DFT results

formula	symmetry	case	functional	remark	energy cost of the most favourable interchange of two atoms of different species [eV]
monoclinic MoPt3	C2/m, no. 12	elements: metals	r2SCAN	-	0.83
Ti5Si3	P63/mcm	elements: metals	r2SCAN	-	4.47
triclinic TlCrGeSeS3	P-1, no. 2	-	r2SCAN	-	1.88
RaHfTe3	Pnma	elements: metals	r2SCAN+rVV10	-	3.53
tetragonal CaAl4	I4/mmm, no. 139	elements: metals	r2SCAN	-	2.79
orthorhombic CsCuHfSe3	Cmcm, no. 63	elements: metals	r2SCAN+rVV10	another defect is cheaper	2.13
hexagonal LaPt	P63/mmc, no. 194	-	r2SCAN	another defect is cheaper	5.45
orthorhombic Y2MgCo2	Immm, no. 71	-	r2SCAN	-	1.04
tetragonal Mn5SiB2	I4/mcm, no. 140	elements: metals	r2SCAN	-	1.58
tetragonal BaAl2C2	I4/mmm, no. 139	elements: metals	r2SCAN	another defect is cheaper	8.56
trigonal W3Te2Se4	P3m1, no. 156	elements: metals	r2SCAN+rVV10	-	7.49
hexagonal BaAs	P-62m, no. 189	elements: metals	r2SCAN	another defect is cheaper	5.93
tetragonal Mn4Fe4Si7	I4/mmm, no. 139	elements: metals	r2SCAN	-	0.59
tetragonal BaRu2Sb2	I4/mmm, no. 139	elements: metals	r2SCAN+rVV10	another defect is cheaper	4.36
Li3LaAs2	Pmn21	-	r2SCAN	-	0.19
orthorhombic YCo2Ga	Pmma, no. 51	elements: metals	r2SCAN	-	0.39
orthorhombic Sc2Rh3Si2	Ibam, no. 72	elements: metals	r2SCAN	-	1.57
RaHfS3	Pnma	-	r2SCAN+rVV10	-	4.14
MgGa2O4	P4122	elements: metals	r2SCAN	-	0.25
tetragonal SmRu2Ge2	I4/mmm, no. 139	elements: metals	r2SCAN	-	3.24
orthorhombic La3Cu5	Pnma, no. 62	elements: metals	r2SCAN	another defect is cheaper	1.60
orthorhombic Mn5Ga	Cmmm, no. 65	-	r2SCAN	-	0.47
tetragonal BaBe2As2	I4/mmm, no. 139	elements: metals	r2SCAN	another defect is cheaper	4.87
CrB-type scandium monosilicide	-	elements: metals	PBEsol	-	4.60
tetragonal LiAc2AgO4	P4/mmm, no. 123	elements: metals	r2SCAN	-	3.74
Ta2FeCo5B2	P4/mbm	elements: metals	r2SCAN	-	0.95
sulvanite-type Cu3VTe4	P-43m	elements: metals	r2SCAN+rVV10	another defect is cheaper	2.24
tetragonal Cu2CdO4	I41/a, no. 88	elements: metals	r2SCAN	-	3.11
tetragonal CsMgBi	P4/nmm, no. 129	elements: metals	r2SCAN+rVV10	-	3.99
orthorhombic zirconium digermanide	Fddd, no. 70	elements: metals	r2SCAN	-	3.12
Mn2ScTaO6	R3	elements: metals	r2SCAN+U	-	0.12
Y3NiSb3	P3m1	elements: metals	r2SCAN	another defect is cheaper	6.30